Computed values

## BaFeP(100) slab (P4/nmm), 5.7 Å film
r²SCAN+SOC results
DOS within ~0.2 eV of E_F: 0.536 states/eV per atom
largest local magnetic moment (spin contribution): 2.739 μ_B
maximum absolute m_orb over all atomic sites: 0.045 μ_B

## CoAu2Zn5, thin (100)-oriented layer, about 8 Å thick (on the ordered crystal's own axes)
SOGGA results
DOS within ~0.2 eV of E_F: 0.371 states/eV per atom

## α-ZrSi (Pnma), (110) surface, 8.3 Å film
SG4 results
DOS within ~0.2 eV of E_F: 0.493 states/eV per atom

## Ba3O(110) slab (Cmme), 9.0 Å film
TM results
DOS within ~0.2 eV of E_F: 1.335 states/eV per atom

## HfTaVC2 (R3m), (11-20) surface, 6.2 Å film
GGA-PBEsol results
DOS within ~0.2 eV of E_F: 0.673 states/eV per atom

## CoPtCu2 (I4/mmm)
r²SCAN results
DOS within ~0.2 eV of E_F: 0.549 states/eV per atom
mean Fermi velocity ⟨v_F⟩: 4.733 10⁵ m/s
spin polarization near E_F: -51.10 %
largest local magnetic moment (spin contribution): 2.175 μ_B

## Ir2AuSi2 (I4/mmm)
r²SCAN results
DOS within ~0.2 eV of E_F: 0.168 states/eV per atom

## RuPtNi2(110) slab (P4/mmm), 5.6 Å film
GGA-PBEsol results
remark: doubtful
DOS within ~0.2 eV of E_F: 1.514 states/eV per atom

## RhCu8 (I4/mmm), (110) surface, 16.1 Å film
r²SCAN results
DOS within ~0.2 eV of E_F: 0.415 states/eV per atom

## Ag2CuZn3(010) slab (Cmmm), 19.0 Å film
r²SCAN results
DOS within ~0.2 eV of E_F: 0.252 states/eV per atom

## ScRh6Ga5 (Cmmm), (010) surface, 19.2 Å film
r²SCAN+SOC results
DOS within ~0.2 eV of E_F: 0.323 states/eV per atom

## Ba2NiP(11-20) slab (R3m), 8.2 Å film
GGA-PBEsol results
DOS within ~0.2 eV of E_F: 0.581 states/eV per atom

## Ca3Pd2As4 (C2/m), (001) surface, 16.1 Å film
GGA-PBEsol results
DOS within ~0.2 eV of E_F: 0.416 states/eV per atom

## SrGaN(100) slab (P4/nmm), 7.5 Å film
mBEEF results
DOS within ~0.2 eV of E_F: 0.291 states/eV per atom

## Pd8Al2Sb(100) slab (C2/m), 19.8 Å film
optB88-vdW results
DOS within ~0.2 eV of E_F: 0.424 states/eV per atom

## LaNiCuGa(11-20) slab (R3m), 4.2 Å film
r²SCAN results
DOS within ~0.2 eV of E_F: 0.971 states/eV per atom

## Co2Cu5 (R-3m)
GGA-PBEsol results
DOS within ~0.2 eV of E_F: 0.475 states/eV per atom
spin polarization near E_F: -33.32 %
shear modulus (VRH average): 75.17 GPa
Young's modulus (Voigt–Reuss–Hill average): 198.7 GPa
C11: 326.5 GPa
C12: 135.8 GPa

## YScAgCu(110) slab (P4mm), 7.2 Å film
GGA-PBEsol results
DOS within ~0.2 eV of E_F: 0.899 states/eV per atom

## Zr2IrP(010) slab (P21/m), 7.6 Å film
r²SCAN+rVV10 results
DOS within ~0.2 eV of E_F: 0.664 states/eV per atom

## ScMnGe(001) slab (P4/nmm), 20.2 Å film
optB86b-vdW results
DOS within ~0.2 eV of E_F: 0.602 states/eV per atom
spin polarization near E_F: -26.97 %
largest local magnetic moment (spin contribution): 2.102 μ_B

## NbMoN (P4/nmm), (100) surface, 9.2 Å film
r²SCAN results
DOS within ~0.2 eV of E_F: 0.528 states/eV per atom

## HfZrRuRh(110) slab (F-43m), 4.6 Å film
optB88-vdW results
DOS within ~0.2 eV of E_F: 0.726 states/eV per atom

## TiAg, thin (101)-oriented layer, about 14 Å thick, with Cd for the outermost Ag
HSE results
DOS within ~0.2 eV of E_F: 0.369 states/eV per atom

## Sc2HfZn6(10-10) slab (P6/mmm), 19.3 Å film
HISS results
DOS within ~0.2 eV of E_F: 0.559 states/eV per atom